Computed values

Formula; Space group; Method; Volume [Å³ per atom]
cubic calcium peroxide; No. 205; r2SCAN; 13.3
rhombohedral Co₃NiCu₃; No. 160; EAM (force field); 11.4